Crystal	Space group	Functional	Remark	Highest optical phonon frequency at Γ [cm^-1]
NbRh2	Fd-3m	DFT-PBEsol	without LO-TO splitting	356
ScTa3O9	Pnma	MACE-MPA-0+D3(BJ) (machine-learned potential)	without LO-TO splitting	889
Mo7Cu	I4/mmm	PET-OMat-S (machine-learned potential)	without LO-TO splitting	240
In2Ti2O7	C2/m	DFT-PBEsol	without LO-TO splitting	865